DFT results

Mg6ZnGa [Pm-3] | GGA-PBEsol | formation energy per atom: -0.03 eV atom⁻¹